| Compound | Case | Method | Remark | Bader charge on the attacked Sn atom [e] | Bader effective charge of the departing O atom [e] | Partial charge (Bader) on the molecule's F [e] | Bader charge on the transferred H atom [e] |
|---|---|---|---|---|---|---|---|
| amorphous phase of SnO2 | reaction Sn-O + HF → Sn-F + H-O of one molecule with one Sn-O bond, at one 1.97 Å bond picked for a low product, with the attacked Sn bonded to 5 O, and the leaving O to 2 Sn at an angle of 142° to the bond, in the product | r2SCAN+rVV10 | a learned potential made the glass; other bonds change too; the molecule splits at another bond first; the attacked bond doesn't fully break | 2.60 | -1.31 | -0.78 | 0.66 |